DFT results

Task: estimate the r2SCAN+U result for Cu$_{4}$FeTiO$_{6}$ (space group P$\bar{1}$).
Answer: mass per unit volume 5.36 g/cm^3 and energy relative to the most stable decomposition products 15 meV/atom

Task: estimate the DFT-r2SCAN result for SrCa2BiN3 (space group P21/m).
Answer: magnetic moment per atom 0.00 μ_B/atom

Q: What does r2SCAN+rVV10 give for Lu$_{2}$SnO$_{4}$ (space group P$\bar{1}$)?
A: The calculated minimum direct energy gap is 1.40 eV.

Task: estimate the DFT-r2SCAN result for AuGeNbO$_{5}$ (space group P2$_{1}$/c).
Answer: formation energy per atom -1.86 eV atom⁻¹

Task: estimate the r2SCAN+rVV10, under hydrostatic pressure result for LuCuTe$_{2}$ (space group R$\bar{3}$m).
Answer: bulk modulus under hydrostatic pressure 62 GPa

Task: estimate the DFT-r2SCAN result for FeNi$_{4}$GeTe$_{2}$ (space group R3m).
Answer: maximum local magnetic moment 3.22 μB, spontaneous magnetization 0.00 T, magnitude of the spin polarisation P at the Fermi energy 0.00 % and FM stabilisation energy against the most favourable competing order -107 meV per magnetic atom

Q: What does DFT-r2SCAN give for the (110) surface of GaAlS3 (space group Cc) (remark: may be polar)?
A: The surface formation energy is 0.53 J/m2.

Q: What does DFT-PBEsol give for Heusler Pd$_{2}$TiSn (211) (space group Fm$\bar{3}$m)?
A: The electron work function is 4.35 eV.

Task: estimate the r2SCAN+U result for Bi$_{3}$Mn$_{3}$O$_{11}$ (space group Pn$\bar{3}$).
Answer: mass per unit volume 8.50 g/cm^3 and energy relative to the most stable decomposition products -24 meV/atom

Task: estimate the r2SCAN+rVV10 result for LiZn$_{2}$ScS$_{4}$ (space group P$\bar{3}$m1).
Answer: formation energy per atom -1.46 eV atom⁻¹

Q: What does r2SCAN+U give for pyrochlore Lu$_{2}$V$_{2}$O$_{7}$ (space group Fd$\bar{3}$m)?
A: The calculated bandgap energy is 0.55 eV.

Task: estimate the DFT-r2SCAN result for CsLaGe (space group Pnma).
Answer: magnetic moment per atom 0.00 μ_B/atom